Simulation summary

crystal, symmetry, method, result
orthorhombic NiCo₃, Cmmm, r2SCAN, average volume of cobalt atoms by Bader partitioning 10.6 Å³; average volume of nickel atoms by Bader partitioning 10.9 Å³
C14H28Al4B2Br14N4, P-1, r2SCAN+rVV10, cell volume per atom 15.1 A^3/atom
monoclinic Pd₂Rh₂Fe₅, C2/m, r2SCAN, formation energy per atom -0.05 eV per atom
VCrCoIr, Pmmm, r2SCAN, V 3d partial density of states at the Fermi level per eV per V atom 1.06; Cr 3d partial density of states at the Fermi level per eV per Cr atom 0.64; Co 3d partial density of states at the Fermi level per eV per Co atom 0.41; Ir 5d partial density of states at the Fermi level per eV per Ir atom 0.39
monoclinic In₅Bi₃S₁₂, C2/m, r2SCAN shifted to the HSE06 gap, principal refractive index at 589 nm (axis inclined 37° to c) 3.25; refractive index n along [010] at λ = 589 nm 3.32; refractive index for 589 nm light polarised at an angle of 37° to the a-axis 3.37
tetragonal IrCsO₄, I4₁/a, r2SCAN, electron effective mass 21.00 m_e
trigonal copper indium disulfide, P3m1, r2SCAN, occupied S 3p band center relative to the Fermi level -4.73 eV
La6CuAg5, Cmmm, r2SCAN, formation energy per atom -0.23 eV per atom
monoclinic In₂Au₃Pd₂, C2/m, r2SCAN, ε_1 at 633 nm -8.2; absorptive part ε_2 of the complex permittivity for 633 nm light 9.0
KCeZnTe3, Cmcm, r2SCAN+rVV10, cell volume per atom 34.2 A^3/atom
monoclinic SnMnLi₂S₄, Pc, r2SCAN, mean combined spin moment of each Mn atom and the polarization it induces 5 μB
tetragonal ScFeTeO₆, P4₂nm, r2SCAN+U, "per-atom electron population of the occupied Fe(3d) states 5.6; iron 3d band centre (filled states only, valence band top at zero) -5.93 eV; per-atom electron population of the occupied Sc(3d) states 1.1; scandium 3d band centre (filled states only, valence band top at zero) -3.13 eV; per-atom electron population of the occupied Te(5s) states 0.7; tellurium 5s band centre (filled states only, valence band top at zero) -9.80 eV"